NH₂ on low-cristobalite SiO₂(101) with OSiMe3 and OH densities of 2.4 and 2.4 per nm², respectively (associative (non-dissociative) adsorption at 0.61 nm⁻²) was studied in rev-vdW-DF2//r²SCAN+rVV10 (remark: not checked against measurements; one of several forms of this termination; at best metastable, as a reacted form is lower in r2SCAN+rVV10), where its E_slab+ads − E_slab − E_ads,free equals -0.60 eV.

Within DD-PBE0 on HSE06 geometries, Cr on Ga's site in InGaZnO4 (P2/m) (Ga and Zn ordered in rows, charge +2, spin 1/2, about Cs symmetry, nucleus: In with 6 O at 2.13 to 2.27 Å, 3.61 Å from the atom with the most spin, mean of 2 alike) (remark: the isotropic part lacks core polarization) is found to have a Fermi contact hyperfine parameter a of ¹¹⁵In of 17.8 MHz and a ¹¹⁵In anisotropic HF coupling A_aniso (A∥ = A_iso + 2A_aniso) of 2.51 MHz.

SiH2(NHtBu)2 adsorbed on bare Ru(0001) (associative (non-dissociative) adsorption at 0.63 nm⁻²) was studied in r²SCAN+rVV10 (remark: at best metastable, as a reacted form is lower in r2SCAN+rVV10), where its slab deformation energy equals 0.06 eV, its energy cost of distorting the adsorbate from its free geometry to its adsorbed geometry equals 0.15 eV, its interaction energy (E_int) of the distorted fragments, adsorbate and surface equals -1.29 eV and its ΔEc,nl on adsorption (nonlocal dispersion term) equals -0.87 eV.